First-principles data

ZrMoAl in Imma by r2SCAN -> bulk modulus 154 GPa
Ag8Cr3O12I2 in P63/m by r2SCAN -> CBM effective mass 5.30 m_e
BaY2Si2O7F2 in P-1 by r2SCAN -> elastic stiffness constant C44 53.9 GPa, elastic stiffness constant C55 80.9 GPa, elastic stiffness constant C66 50.0 GPa, elastic stiffness constant C14 -5.6 GPa, elastic stiffness constant C15 -4.7 GPa, elastic stiffness constant C16 -28.4 GPa
Mg3Si9B36C in R3m by r2SCAN -> average QTAIM charge of Mg 1.72 e, average QTAIM charge of Si 1.11 e, average QTAIM charge of B -0.35 e, average QTAIM charge of C -2.51 e
Ba2MnSe3 in Pnma by r2SCAN+rVV10 -> G 23.7 GPa, E 59.9 GPa, transverse contraction ratio 0.26, density 5.22 g/cm3, bulk modulus 42.0 GPa, elastic anisotropy (universal index) 0.19
Sr3ZnGa in Cmcm by r2SCAN+rVV10 -> bulk modulus 24 GPa
NbP2S8 in P-4n2 by r2SCAN -> bulk-to-shear modulus ratio 2.04, longitudinal wave speed cL 3.20 km s⁻¹, transverse sound velocity 1.74 km s⁻¹, average sound speed v_avg 1.94 km s⁻¹, Debye temperature (ΘD) 197 K, amorphous limit of the lattice thermal conductivity 0.43 W/m·K
NpHCl5 in C2/c by r2SCAN+rVV10 -> magnetic moment 0.43 Bohr magnetons per atom